Relaxed structures from a DFT study of the aqueous cleavage of the Si-O bond of SiH(CH3)2-OSiH3 (a cluster model of a silylated oxide or low-k film) by acid hydrolysis with H3O⁺; 3 further explicit waters

They can include metastable forms and fragments. Learned potentials proposed many of the starting structures.

The reactants' complex (2 C, 19 H, 5 O and 2 Si atoms, charge +1, singlet), relaxed in B3LYP-D4 in a continuum of water:
28
pbc="F F F"
C 0.584 -0.366 1.675
Si -1.197 -0.774 1.36
C -1.431 -2.406 0.507
O -1.833 0.444 0.37
Si -3.314 1.204 0.319
O 3.447 0.105 -0.919
O 1.204 -0.855 -2.213
O -0.105 1.203 -1.514
O 1.896 2.347 -0.45
H 0.694 0.643 2.103
H 1.015 -1.093 2.384
H 1.165 -0.415 0.741
H -1.993 -0.72 2.617
H -2.495 -2.593 0.29
H -1.058 -3.225 1.144
H -0.872 -2.429 -0.443
H -4.39 0.196 0.178
H -3.518 1.978 1.566
H -3.292 2.106 -0.853
H 4.241 0.236 -1.462
H 3.751 -0.392 -0.142
H 2.544 1.605 -0.526
H 0.874 -1.658 -1.78
H 2.059 -0.644 -1.765
H 0.356 0.327 -1.833
H 0.654 1.734 -1.044
H 1.785 2.497 0.502
H -0.771 0.945 -0.812

The products' complex (2 C, 19 H, 5 O and 2 Si atoms, charge +1, singlet), relaxed in B3LYP-D4 in a continuum of water:
28
pbc="F F F"
C 0.744 -1.358 -0.991
Si -0.86 -0.844 -1.767
C -2.298 -1.92 -1.298
O -0.824 1.029 1.485
Si -1.556 0.007 2.579
O 3.213 -0.07 1.375
O -1.122 0.734 -1.188
O 1.587 1.917 1.172
O 1.066 2.472 -1.261
H 0.657 -1.375 0.108
H 1.022 -2.369 -1.329
H 1.556 -0.666 -1.266
H -0.741 -0.751 -3.246
H -2.152 -2.942 -1.688
H -3.241 -1.528 -1.714
H -2.4 -1.982 -0.202
H -1.047 0.411 3.907
H -3.029 0.159 2.514
H -1.197 -1.404 2.297
H 1.482 2.166 0.174
H 3.019 -0.726 0.686
H 4.144 0.171 1.24
H -1.919 1.197 -1.494
H 0.674 1.555 1.427
H 2.25 1.14 1.237
H -1.02 0.936 0.516
H 1.713 2.157 -1.911
H 0.28 1.886 -1.364

The products' complex (2 C, 19 H, 5 O and 2 Si atoms, charge +1, singlet), relaxed in B3LYP-D4 in a continuum of water:
28
pbc="F F F"
C -0.269 1.063 -1.057
Si -0.395 -0.254 0.235
C -0.259 -2.006 -0.344
O 2.926 -0.3 -0.262
Si 3.428 -0.833 -1.74
O -2.037 -0.124 0.798
O -3.265 -1.951 2.032
O 2.777 2.366 0.171
O -3.266 2.064 1.064
H -0.431 2.06 -0.616
H -1.022 0.9 -1.844
H 0.728 1.052 -1.522
H 0.44 0.021 1.425
H -0.937 -2.184 -1.194
H -0.521 -2.705 0.466
H 0.77 -2.227 -0.666
H 4.785 -0.327 -2.074
H 2.495 -0.411 -2.818
H 3.454 -2.312 -1.667
H -2.527 -0.885 1.31
H -2.528 0.786 0.909
H 2.87 0.676 -0.095
H -2.8 -2.227 2.839
H -3.341 -2.757 1.496
H 3.204 2.641 0.998
H 1.856 2.658 0.26
H -3.32 2.548 0.223
H -2.815 2.669 1.675

An intermediate (2 C, 19 H, 5 O and 2 Si atoms, charge +1, singlet), relaxed in B3LYP-D4 in a continuum of water:
28
pbc="F F F"
C -0.664 -0.814 1.321
Si 0.831 -0.149 0.424
C 2.451 -1.041 0.641
O 0.368 -1.164 -1.251
Si 0.668 -2.733 -1.784
O -1.448 0.232 -2.361
O -2.346 1.969 -0.381
O 1.236 1.198 1.822
O -0.664 2.972 1.632
H -0.848 -1.866 1.054
H -1.56 -0.234 1.047
H -0.537 -0.747 2.412
H 0.727 1.03 -0.449
H 3.174 -0.731 -0.13
H 2.889 -0.829 1.628
H 2.319 -2.132 0.565
H -0.265 -2.99 -2.902
H 0.428 -3.667 -0.662
H 2.073 -2.826 -2.233
H -1.104 0.764 -3.096
H -1.774 0.886 -1.693
H -0.354 -0.617 -1.75
H -2.854 2.694 -0.781
H -3.006 1.452 0.11
H 1.327 0.892 2.741
H 0.534 1.931 1.816
H -0.342 3.845 1.357
H -1.259 2.672 0.905
